Compound, Symmetry, System, Theory, Remark, Result
an N dangling bond (backed by two Si) with added H near the interface of Si3N4 on the polar faces of GaN, -, "1.8 Å into the amorphous Si3N4 from interface 2, the N face, (000-1), of GaN against Si3N4", HISS, one site in one model; shallow levels aren't counted; a lower structure may be missing; a form with H as a separate proton is probably lower, charge state stable throughout the band gap of GaN 0.00 e
"Si0.5Ge0.5(100)-(2×1), with one Cl on each dimer atom", -, "etch step H(g) → H (on its neighbour Si), with the surface's Si-Si parted (the first reaction of H• near the Si-Si back bond of (*Ge)(*GeCl)(*Si)SiCl), 1.22 nm² cell", transition-state theory on r2SCAN+rVV10, this method missed its lab check on barriers; a lower path may exist; another bond may react more easily; one random arrangement of the alloy; semilocal DFT tends to lower or remove radicals' barriers; the saddle may be that of another motion, "log10 of the rate per vacant site in s⁻¹ for barrier crossing from the gas phase, 1 Torr and 25 °C 5.7; log10 of the rate per vacant site in s⁻¹ for barrier crossing from the gas phase, 1 Torr and 250 °C 5.5; log10 of the rate per vacant site in s⁻¹ for barrier crossing from the gas phase, 1 Torr and 600 °C 5.4"
Ga-Zn-O in the amorphous phase (Ga:Zn at. ratio 5:1), -, "O atom (neighbours Ga at 1.83 Å (which has 5 O), Ga at 1.84 Å (4 O), Zn at 2.01 Å (5 O)), defect-free, melt-quenched sample 8, broadened by 1 eV, energy scale aligned to the experimental peak of ZnO", LAK with a full core hole on r2SCAN geometries, not checked against measurements; a learned potential made the glass, "oxygen K-edge photoabsorption cross section at peak 1 of 3 0.90 Mb; absolute height of the 2nd of 3 peaks in the oxygen K-edge absorption spectrum 0.95 Mb; σ_peak (O K-edge XAS, peak 3 of 3) 0.34 Mb"
Si₂H₆ adsorbed on Cl-precovered (9.9 nm⁻²) Si-terminated CoSi₂(111), -, periodic surface cell of 1.12 square nanometres, optB88-vdW//rev-vdW-DF2, the same calculation in rev-vdW-DF2 missed its lab check on clean surfaces; the surface itself rearranges; the layer has a lower arrangement that the search missed; may include a further rebuilding of the surface, adsorbate binding energy (negative = attractive) -0.38 eV; coverage-induced change in adsorption energy from the clean surface (positive if weaker) 0.04 eV
"HfO₂(-111) (monoclinic, hydroxylated, 2.3 terminal OH nm⁻² + 2.3 bridging OH nm⁻²)", -, "surface Hf atom (bonded to 6 O, and to F of the adsorbate; 1.5 Å below the adsorbate-free surface's top heavy atom) beside reacted SF4 (split into F3S (on O) and F (on Hf)), 0.76 nm⁻² coverage", PBEsol ΔSCF on r2SCAN+rVV10 geometries, "its lab check passed, but had no case like this; its calibration, in a metal, may not carry over; other products may be lower; less sure for a transition metal in a compound", "Hf 4f7/2 core ionization energy (relative to the vacuum level of the surface with no adsorbate, calibrated using one experimental peak) 21.02 eV"
"rutile TiO₂, clean (110) surface", -, "ordered monolayer of the phosphonic acid C6H6F9O3P (R-PO(OH)2 → RPO3H* + H*, R = 1H,1H,2H,2H-perfluorohexyl, H* on a surface anion), 3.49 molecules/nm², 2 per cell", rev-vdW-DF2, "this kind of calculation missed its lab check; sensitive to the slab's thickness; such tilts were far too large; protons moved, so the layer isn't quite the equation's product", mean polar angle of the tail axes w.r.t. the surface normal 18 degrees
WF₆* → WF₅* + F* on the Si-terminated tetragonal WSi₂(112) surface with 4.8 CH₃/nm² preadsorbed, -, periodic surface cell of 1.24 square nanometres, rev-vdW-DF2, "this method missed its lab check on clean surfaces' barriers; the layer rearranges into a higher form than its reference, and a lower one may exist; DFT didn't follow the whole path", Ea from the adsorbed reactant 1.75 eV; transition-state energy referenced to the vapor-phase reactant 1.27 eV
reaction Rh(acac)(cod)* + H* → Rh(cod)* + Hacac* on Rh(211), -, "Hacac: acetylacetone (enol), acac: acetylacetonate, cod: 1,5-cyclooctadiene", optB88-vdW//rev-vdW-DF2, "the same calculation in rev-vdW-DF2 missed its lab check; a lower path, on which other bonds change too, may exist; the barrier may be far too high, as the path may not begin at the reactant's lowest pose; only an estimate, as no saddle converged", activation energy relative to the separately adsorbed reactants 0.85 eV
protonolysis channel of the gas-phase NbCl₅ + CH₃C(O)OH reaction leading to Nb(CH₃C(O)O)Cl₄ + HCl, -, -, transition-state theory with Eckart tunneling on CCSD(T)//ωB97X-D3(BJ), "the same calculation in ωB97M-V missed its lab check on rates; overstated, as the saddle lies below the reactants; its basis overbinds saddles with such heavy atoms, so the barrier is probably too low", decadic logarithm of the reaction rate constant in cm³ per molecule per second at 100 °C in the high-pressure limit -13.3; decadic logarithm of the reaction rate constant in cm³ per molecule per second at 200 °C in the high-pressure limit -13.4; decadic logarithm of the reaction rate constant in cm³ per molecule per second at 300 °C in the high-pressure limit -13.4; decadic logarithm of the reaction rate constant in cm³ per molecule per second at 400 °C in the high-pressure limit -13.4
a Ge dangling bond (backed by two Si and one Ge) near the interface of SiO2 on relaxed Si0.25Ge0.75(001), -, "0.9 Å into the Si0.25Ge0.75 from interface 1, total charge 0, reaction: Ge• + HF → Ge-F + H", r2SCAN, "one path at one site in one model; the released atom ends up bonded, not free; an end point may not be fully relaxed; not checked against measurements", EIS relative to neutral DB + HF(g) -0.23 eV; transition-state energy relative to the isolated neutral dangling bond and gas-phase HF 0.96 eV
"TiN(111)-Ti termination, bare", -, "etch step CH3F(g) → CH3 (on 3 Ti) + F (on 3 Ti) (CH3F breaking its C-F bond), in-plane supercell area: 0.93 nm2", r2SCAN+rVV10, its electronic state is in doubt; r2SCAN+rVV10's magnetism here may be an artefact, "ZPE correction to the activation energy from the adsorbed state -0.08 eV; zero-point energy contribution to the adsorption energy prior to reaction 0.03 eV; zero-point correction to ΔEr, infinitely separated reactants to product -0.07 eV"
IrO2, P42/mnm, "Bi on Ir's site, rich limits set by the pure elements or spontaneous vacancies, ignoring other compounds", optB86b-vdW on r2SCAN geometries, not checked against measurements, dissolution energy of Bi from bulk Bi (Ir-rich) 0.78 eV; dissolution energy of Bi from bulk Bi (O-rich) -2.06 eV